DFT results

A surface Ge atom (bonded to Si and 2 Ge, and to Si of the adsorbate; 0.4 Å below the adsorbate-free surface's top heavy atom) beside intact adsorbed Si2Cl6 on bare Si0.5Ge0.5(100) in the p(2×2) buckled-dimer reconstruction (coverage = 0.82/nm2) was studied in r2SCAN ΔSCF on r2SCAN+rVV10 geometries (remark: its lab check passed, but had no case like this; one random arrangement of the alloy; a 3p hole stands in for the 3d one; at best metastable, as a reacted form is lower), where its Ge 3d5/2 binding energy (referenced to the vacuum level of the adsorbate-free surface, calibrated to one measured line) equals 34.00 eV, its Ge 3d5/2 BE shift from the substrate signal equals 0.08 eV, its Ge 3d5/2 CLS in the initial-state approximation, relative to the substrate peak equals 0.10 eV and its final-state contribution to the Ge 3d5/2 core-level shift relative to the substrate peak equals -0.02 eV.
Within PBEsol ΔSCF on r2SCAN+rVV10 geometries, a surface Ge atom (bonded to 3 Ge, and to I of the adsorbate; 0.6 Å below the adsorbate-free surface's top heavy atom; one of 3 alike) beside intact adsorbed HfI4 on bare Ge(100), with buckled dimers (p(2×2)) (coverage 0.78 per nm²) (remark: its lab check passed, but had no case like this; a 3p hole stands in for the 3d one) is found to have a Ge 3d5/2 binding energy (referenced to the vacuum level of the adsorbate-free surface, calibrated to one measured line) of 34.01 eV and a Ge 3d5/2 BE shift from the substrate signal of 0.19 eV.